Simulation summary

nitrogen incorporated in place of oxygen in a low-density amorphous InGaZnO<sub>4</sub> network (mass density 5.24 g/cm³), site: O, original bonds: O–Ga 1.84 Å, O–Ga 1.84 Å, O–Zn 2.04 Å
functional: HISS
remark: a learned potential made the glass; not checked against measurements, and a related check on crystals missed; a single hole may be bound too weakly; one site in one model
transition level below conduction band (+1/0): 1.83 eV
transition level below conduction band (0/-1): 0.77 eV
transition level above valence band (+1/0): 1.55 eV
transition level above valence band (0/-1): 2.61 eV

cubic CoSi<sub>2</sub> (space group Fm-3m), fluorite, sheared on the (001) plane in the [100] direction, all other stresses relaxed to zero
functional: r²SCAN
remark: past the first instability in r2SCAN
distance between the Si-Si neighbours that the load stretches most (at 10.5% shear strain): 2.931 Å
distance between the Si-Si neighbours that the load stretches most (at 14% shear strain): 3.043 Å
distance between the Si-Si neighbours that the load stretches most (at 15.8% shear strain): 3.094 Å
distance between the Si-Si neighbours that the load stretches most (at 17.5% shear strain): 3.138 Å
distance between the Si-Si neighbours that the load stretches most (at 21% shear strain): 3.202 Å
distance between the Si-Si neighbours that the load stretches most (at 24.5% shear strain): 3.256 Å

N on O's site in amorphous In-Ga oxide (In:Ga = 2:1), mean over 3 sites with 4 In around the replaced O
functional: HSE
remark: a learned potential made the glass; not checked against measurements, and a related check on crystals missed; the RPA puts such levels lower in energy
transition level below conduction band (+1/-1): 0.62 eV

gaseous MoCl5(SMe), name: pentachloro(methanethiolato)molybdenum
functional: binary-encounter-Bethe (BEB) theory on Hartree-Fock orbitals with an ωB97M-V threshold
remark: not checked against measurements; its ionization threshold is unsure; Hartree-Fock's electronic state may differ from DFT's; spin-contaminated
total electron-impact ionization cross section at 10 eV: 0.149 Å²
total electron-impact ionization cross section at 12 eV: 0.560 Å²
total electron-impact ionization cross section at 15 eV: 3.02 Å²
total electron-impact ionization cross section at 20 eV: 8.98 Å²
total electron-impact ionization cross section at 30 eV: 17.1 Å²
total electron-impact ionization cross section at 50 eV: 23.8 Å²

the aqueous cleavage of the Si-Si bond of SiF3-SiH3 (a cluster model of silicon) by HF2⁻, 3 further explicit waters, etchant at 1 mol/L, associative path
functional: PBE0-D3(BJ)/SMD//B3LYP-D4
remark: this method missed its lab check
Gibbs energy of the reactant complex relative to the separated reactants (25 °C): 25.0 kJ/mol
Gibbs energy of the first intermediate relative to the separated reactants (adduct, 25 °C): -9.5 kJ/mol
Gibbs energy of the second transition state relative to the separated reactants (Si-F forms and H transfer, 25 °C): 13.9 kJ/mol
Gibbs energy of the second intermediate relative to the separated reactants (adduct, 25 °C): 2.9 kJ/mol
Gibbs energy of the third transition state relative to the separated reactants (Si-Si breaks and H transfer, 25 °C): 53.8 kJ/mol
Gibbs energy of the product complex relative to the separated reactants (25 °C): -127.0 kJ/mol

cubic MgO (space group Fm-3m), stretched along [110], otherwise unconstrained
functional: GGA-PBEsol
remark: the same calculation in r2SCAN missed its lab check; in r2SCAN an instability sets in before the peak
ideal tensile strength (first peak of the true stress): 32.6 GPa

amorphous Al<sub>2</sub>O<sub>3</sub> with 7.2 OH groups/nm², surface O atom (bonded to H and 2 Al; donating an H bond to O; 2.5 Å below the adsorbate-free surface's top heavy atom) beside intact adsorbed TaF5, surface concentration Γ = 0.90 nm⁻²
functional: r²SCAN+rVV10
remark: one small patch, and a learned potential made the glass; the surface is metastable, as it has a lower form; a bond of the surface opens
bond length O-H: 1.00 Å
shortest bond length O-Al: 1.79 Å
longest bond length O-Al: 1.80 Å
hydrogen-bond length from H to its acceptor (donated to O): 1.78 Å

Ca-substituted wurtzite ZnO (8.33% cation-site substitution), no applied stress, one SQS realization with cell contents Zn<sub>44</sub>Ca<sub>4</sub>O<sub>48</sub>
functional: HSE
remark: not checked against measurements
electromechanical coupling kt²: 10.1 %